{"formula": "Sr4V2AgO9", "sg": "Fmm2, #42", "xc": "PBE+U", "total magnetic moment per atom [μB/atom]": 0.07}
{"formula": "V3Mn3Sn2", "sg": "P-6m2", "case": "+1.6% biaxial strain in the (0001) plane", "xc": "RPBE", "total magnetic moment per atom [μB/atom]": 0.00}
{"formula": "Bi2FeAlO6", "sg": "R-3", "xc": "r²SCAN", "total magnetic moment per atom [μB/atom]": 0.50}
{"formula": "Hf2VSe6", "case": "two-dimensional (2D) nanosheet", "xc": "PW91", "total magnetic moment per atom [μB/atom]": 0.13}
{"formula": "Fe3Co5", "sg": "Pmm2, #25", "xc": "GGA-PBE", "total magnetic moment per atom [μB/atom]": 2.09}
{"formula": "Co5Pd3", "sg": "C2/m, #12", "case": "-4.5% [010] uniaxial strain", "xc": "GGA-PBEsol", "total magnetic moment per atom [μB/atom]": 1.22}
{"formula": "CuAu-I-type MnPt", "case": "+2% (001) biaxial strain", "xc": "GGA-PBE", "total magnetic moment per atom [μB/atom]": 0.00}
{"formula": "Ru2Ir2Co", "sg": "R3m, #160", "case": "+3% [0001] uniaxial strain", "xc": "BLYP", "total magnetic moment per atom [μB/atom]": 0.29}
{"formula": "In2MnFeO6", "sg": "P-6m2, #187", "case": "sheared by +1.12% between the [0001] and [1-100] axes", "xc": "LDA", "total magnetic moment per atom [μB/atom]": 0.86}
{"formula": "L12 PtNi3", "sg": "Pm-3m, #221", "xc": "GGA-PBE", "total magnetic moment per atom [μB/atom]": 0.61, "measured": "saturation moment per atom = 0.415 μB (Cu3Au type, 0 K, ordered state)"}
{"formula": "full-Heusler MnPd2Ge", "case": "+1.5% (001) biaxial strain", "xc": "GGA-PBEsol", "total magnetic moment per atom [μB/atom]": 1.02, "measured": "unstrained MnPd2Ge (Fm-3m): saturation moment per atom = 0.8 μB"}
{"formula": "Sr2PbRuO6", "sg": "P4/mmm, #123", "xc": "r²SCAN", "total magnetic moment per atom [μB/atom]": 0.25}